V_O with added N near the a-SiO$_{2}$/a-InGaZnO$_{4}$ interface, 6.3 Å into the amorphous InGaZnO4 from interface 2 / TASK (remark: one site in one model; a metastable level in HSE06; the glass itself may hold the carrier; includes a wider rearrangement of the stack; the same calculation in HSE06 missed its lab check) / Fermi level above the amorphous InGaZnO$_{4}$ VBM at which charge states +2 and +1 have equal formation energy: 1.59 eV
N_O point defect close to the interface of amorphous Al$_{2}$O$_{3}$ on amorphous InGaZnO$_{4}$, 6.6 Å into the amorphous InGaZnO4 from interface 2, at a site bonded to 2 Ga + 1 In + 1 Zn / HSE (remark: one site in one model; a metastable level; the glass itself may hold the carrier; includes a wider rearrangement of the stack; not converged with the cell's size; its depth differs with its charge; this method missed its lab check) / Fermi level above the amorphous InGaZnO$_{4}$ VBM at which charge states +1 and 0 have equal formation energy: 1.86 eV / E$_{C}$ − E$_{t}$ (+1/0, a-InGaZnO$_{4}$): 0.76 eV / Fermi level above the amorphous Al$_{2}$O$_{3}$ VBM at which charge states +1 and 0 have equal formation energy: 1.80 eV / E$_{C}$ − E$_{t}$ (+1/0, a-Al$_{2}$O$_{3}$): 3.64 eV